First-principles data

1. bare bixbyite In2O3(111), surface In atom (bonded to 4 O, and to Cl of the adsorbate; 0.8 Å below the adsorbate-free surface's top heavy atom) beside the adsorbed product of the step HfCl4 → HfCl3* + Cl*, coverage 0.56 per nm²: r2SCAN+rVV10 (remark: the product may have lower forms) shortest bond length In-O 2.10 Å, longest bond length In-O 2.17 Å, bond length In-Cl (to the adsorbate) 2.57 Å
2. pristine am-InGaZnO$_4$ surface, surface In atom (bonded to 3 O, and to O of the adsorbate; 1.5 Å below the adsorbate-free surface's top heavy atom) beside reacted H2O (split into OH (on Ga and In) and H (on O)), adsorption density 0.86 nm⁻²: r2SCAN+rVV10 (remark: one small patch, and a learned potential made the glass; other products may be lower) shortest bond length In-O 1.97 Å, longest bond length In-O 2.24 Å, bond length In-O (to the adsorbate) 2.14 Å